Simulation summary

The (10-11) surface of YAg2Zn3 (P6/mmm) (ending in YZn2 over Ag and, on the other side, ending in Ag over Zn) was studied in DFT-r2SCAN, where its average surface energy of the two slab faces equals 1.26 J/m² and its average of the principal surface stresses (mean of both faces, tension positive) equals 0.7 N/m.
A (001)-oriented surface of C18H32MnN2O8P2 (#2) (top layer H (out of HPO), then N (out of H2N), C, H (out of C3H3), C, CH, C, C and 2 H and, on the other side, top layer H, then CH4, C3H2 (out of C3H3), 2 H (out of H2N), PO (out of HPO) and O) was studied in r2SCAN+rVV10, where its average surface energy of the two slab faces equals 0.20 J/m² and its average of the principal surface stresses (mean of both faces, tension positive) equals 0.1 N/m.
Within DFT-r2SCAN, a (1-10)-oriented surface of Ca8Al3 (#2) (top layer Ca, then Ca and Ca and, on the other side, top layer Ca, then Ca2Al2) is found to have an average surface energy of the two slab faces of 0.68 J/m² and an average of the principal surface stresses (mean of both faces, tension positive) of 0.5 N/m.
A (112)-oriented surface of Ag2GaSbTe4 (#42) (top layer 2 Te, then GaTe and, on the other side, top layer Te, then Sb) was studied in r2SCAN+rVV10, where its average surface energy of the two slab faces equals 0.38 J/m² and its average of the principal surface stresses (mean of both faces, tension positive) equals 0.4 N/m.
A (001)-oriented surface of SnVO(PO4) (#2) (top layer half a plane of SnO, then SnO and, on the other side, top layer half a plane of SnO, then O) was studied in r2SCAN+U, where its average surface energy of the two slab faces equals 0.62 J/m², its surface LUMO depth below the bulk conduction band minimum equals 0.14 eV and its average of the principal surface stresses (mean of both faces, tension positive) equals 0.3 N/m.
A (101)-oriented surface of HfTi2Pt4Sb4 (#121) (top layer half a plane of Sb, then Pt) was studied in DFT-r2SCAN, where its average surface energy of the two slab faces equals 1.39 J/m² and its average of the principal surface stresses (mean of both faces, tension positive) equals 1.2 N/m.
Within DFT-r2SCAN, a (11-21)-oriented surface of ThCoSn (#189) (top layer CoSn, then Th and, on the other side, top layer 2 Co, then 2 Th) is found to have an average surface energy of the two slab faces of 1.20 J/m² and an average of the principal surface stresses (mean of both faces, tension positive) of 1.7 N/m.
Within DFT-r2SCAN, a (10-11)-oriented surface of Au2Al2Sn (#194) (top layer AlSn, then Au and, on the other side, top layer Au, then Al) is found to have an average surface energy of the two slab faces of 0.97 J/m² and an average of the principal surface stresses (mean of both faces, tension positive) of 0.0 N/m.
Within DFT-r2SCAN, a (111)-oriented surface of RuGa3 (#136) (top layer 2 Ga, then Ru and, on the other side, top layer Ga, then 2 Ga) is found to have an average surface energy of the two slab faces of 1.38 J/m² and an average of the principal surface stresses (mean of both faces, tension positive) of 1.3 N/m.
Within DFT-r2SCAN, a (100)-oriented surface of Y3Ga5O12 (#230) (top layer half a plane of YGa, then 2 O) is found to have an average surface energy of the two slab faces of 1.67 J/m², an E − E_VBM of occupied surface states of 1.42 eV, a surface LUMO depth below the bulk conduction band minimum of 1.85 eV and an average of the principal surface stresses (mean of both faces, tension positive) of 1.2 N/m.
A (010)-oriented surface of Ti3Rh5 (#55) (top layer TiRh, then Rh and, on the other side, top layer Rh, then Ti) was studied in DFT-r2SCAN, where its average surface energy of the two slab faces equals 2.42 J/m² and its average of the principal surface stresses (mean of both faces, tension positive) equals 2.3 N/m.
The (0001) surface of W3Se2S4 (P3m1) (ending in S over W, S and Se) was studied in r2SCAN+rVV10, where its average surface energy of the two slab faces equals 0.19 J/m², its energy per unit area to cleave the crystal equals 23.9 meV/Å² and its average of the principal surface stresses (mean of both faces, tension positive) equals 0.0 N/m.